compound  space group  case  functional  remark  result
MgZnHf2O6  R3  -  GGA-PBEsol  -  E_form -2.9 eV atom⁻¹
SnGe6Si  P3m1  point defect Al_Sn, 1/4 substitution  r²SCAN  -  lattice parameter a 4.028 Å; c lattice constant 13.38 Å; avg. dopant–NN distance (4 neighbors) 2.448 Å; change in average atomic volume -1.587 %
ScGaSb2  R-3m  point defect Zn_Ga, Zn doping level: 14.3%  GGA-PBEsol  -  lattice parameter a 3.867 Å; c lattice constant 22.09 Å; avg. dopant–NN distance (6 neighbors) 2.804 Å; change in average atomic volume -0.447 %
InGa2N2Sb  Cm  neutral Sb vacancy, 30-atom cell, from the pure elements  GGA-PBEsol  -  formation energy E_f 0.1 eV
B2 SrCd (110)  -  film 16.9 angstroms in thickness  LDA (VWN)  doubtful: it includes the strain energy of another functional's geometry  γ_surf 0.6 J/m2
rock-salt CsF  Fm-3m  (110) surface, 4.3 Å film  GGA-PBEsol  -  γ_surf 0.2 J/m2
Sr2HfTiO6  P4/mbm  -  GGA-PBEsol  -  E_form -3.4 eV atom⁻¹
BaCaF4  R-3m  (11-20) surface, 6.3 Å film  GGA-PBE  -  mean nearest-neighbour distance 2.393 Å; separation of the film's two opposite outermost atomic planes 4.356 Å; min. internuclear distance 2.274 Å
SiO2 (silicon dioxide)  Pna2_1  -  GGA-PBEsol  -  lattice parameter a 5.101 Å; length of lattice vector b 7.067 Å; c lattice constant 5.060 Å
TaNbP2  Imm2  neutral Nb-on-Ta antisite, under -2% of biaxial strain in the (001) plane ({001} on the underlying tetragonal axes), 36-atom cell, from the pure elements  GGA-PBEsol  doubtful: it includes the strain energy of another functional's geometry  formation energy E_f -0.2 eV
ZrWAl6  C2/m  neutral point defect H_i, 24-atom supercell at +1% (001) epitaxial strain, {101} in tetragonal indexing  GGA-PBE  -  D(E) averaged from about 0.4 eV below to about 0.4 eV above EF 0.313 states/eV per atom
InAlNSb  P3m1  -  r²SCAN  doubtful  average Fermi velocity 4.699 10⁵ m/s
In2NAs (11-20)  R3m  film 7.7 angstroms in thickness  GGA-PBEsol  -  ionisation energy 4.8 eV
Ca3NSb  Pm-3m  -  GGA-PBE  -  frequency of the highest optical mode at Γ in the computed cell 410.0 cm-1
BaFe2PAs  I4mm  -  SevenNet-l3i5 (machine-learned potential)  -  C44 35.37 GPa; VRH Poisson's ratio 0.289; longitudinal acoustic velocity (polycrystalline average) 4.466 km s⁻¹; polycrystalline shear wave velocity 2.433 km s⁻¹; elastic Debye temperature θD 302.3 K
LiAl5O8  Pmna  -  GGA-PBEsol  doubtful  orientationally averaged effective hole mass (harmonic average) 1.977 m0